DFT results

Calculations on Zr2GeAs3 (P-4m2) with hybrid DFT (HSE06) (remark: without LO-TO splitting) yield a top optical phonon of 231 cm⁻¹.
Calculations on C6H14O5 (C2) with HSE06+D3(BJ) (remark: without LO-TO splitting) yield a top optical phonon of 3495 cm⁻¹.